Computed values

r²SCAN+rVV10 run on bare Cu2O(111), C atom (in C2H5; bonded to 3 H and C) of reacted GaEt3 (split into C4H10Ga (on O) and C2H5CuO (with CuO from the slab, with no bond to the surface)), coverage 0.81 per nm² (remark: another termination may be more stable; the surface is metastable, as it has a lower form; includes a rearrangement of the slab; other products may be lower) finished: minimum C–H bond length = 1.09 Å, maximum C–H bond length = 1.10 Å, C–C bond length = 1.51 Å, height above the topmost non-hydrogen atom of the adsorbate-free surface = 2.1 Å
r²SCAN+rVV10 run on bare monoclinic HfO2(001), C atom (bonded to 3 H and N; C-N 1.46 Å; one of 2 alike) of intact adsorbed SiMe2(NMe2)2, coverage 0.95 per nm² (remark: the surface is metastable, as it has a lower form; a bond of the surface opens) finished: minimum C–H bond length = 1.09 Å, maximum C–H bond length = 1.10 Å, height above the topmost non-hydrogen atom of the adsorbate-free surface = 2.8 Å
r²SCAN+rVV10 run on adsorbate-free W (110) facet, C atom (bonded to 2 H, N and C; one of 2 alike) of intact adsorbed SiMe3(NEt2), coverage 0.88 × 10¹⁴ cm⁻² finished: minimum C–H bond length = 1.10 Å, maximum C–H bond length = 1.11 Å, C–N bond length = 1.49 Å, C–C bond length = 1.51 Å, height above the topmost non-hydrogen atom of the adsorbate-free surface = 3.0 Å
r²SCAN+rVV10 run on adsorbate-free Ru (0001) facet, C atom (in C7H9; bonded to 2 H and 2 C) of the adsorbed product of the step Ru(EtCp)2 → Ru(EtCp)* + EtCp*, coverage 0.99 × 10¹⁴ cm⁻² (remark: the product may have lower forms) finished: minimum C–H bond length = 1.10 Å, maximum C–H bond length = 1.14 Å, d_min(C–C) = 1.50 Å, largest bond length d(C–C) = 1.52 Å, height above the topmost non-hydrogen atom of the adsorbate-free surface = 2.7 Å
r²SCAN+rVV10 run on (0001) surface of AlN with three fluorine atoms for every four outermost aluminum atoms, C atom (bonded to 3 H and Al, and to Al of the surface) of intact adsorbed AlMe2Cl, coverage 1.00 × 10¹⁴ cm⁻² (remark: the slab has an unscreened polarization field; at best metastable, as a reacted form is lower; a bond of the surface opens) finished: minimum C–H bond length = 1.10 Å, maximum C–H bond length = 1.11 Å, C–Al bond length = 2.00 Å, carbon–aluminum bond distance to the surface = 2.10 Å, height above the topmost non-hydrogen atom of the adsorbate-free surface = 0.4 Å
r²SCAN+rVV10 run on amorphous Ta2O5 with 4.7 OH per nm², C atom (in C6H16HfN2; bonded to 3 H and N; one of 2 alike) of the adsorbed product of the step O-H* + O-Hf(NEtMe)3* → (O)2Hf(NEtMe)2* + HNEtMe (earlier: Hf(NEtMe)4 binds at O-H and loses NEtMe as HNEtMe), coverage 0.79 per nm² (remark: one small patch, and a learned potential made the glass; the surface is metastable, as it has a lower form; the product may have lower forms) finished: minimum C–H bond length = 1.09 Å, maximum C–H bond length = 1.10 Å, C–N bond length = 1.45 Å, height above the topmost non-hydrogen atom of the adsorbate-free surface = 2.4 Å